First-principles data

Task: estimate the SCAN0 result for La3LuS6 [P3m1].
Answer: theoretical direct band gap 4.077 eV

Q: What does LDA give for ScPS [P4/nmm]?
A: The mean atomic volume is 15.7 A^3/atom.

Task: estimate the r²SCAN result for V2ZrO4 [Imma].
Answer: formation energy -2.86 eV atom⁻¹

Q: What does PET-OMat-S (machine-learned potential) give for BiLaCs2Te4 [P2/m]?
A: The formation energy is -1.06 eV atom⁻¹.